Calculated properties

r2SCAN+rVV10 predicts that Ti in an interstitial position (Ti_i) in wurtzite CdS (P63mc) has a Bader charge of the Ti atom (defect charge +3) of 1.70 e, a Bader charge of the Ti atom (defect charge +2) of 1.42 e and a Bader charge of the Ti atom (defect charge +1) of 1.27 e.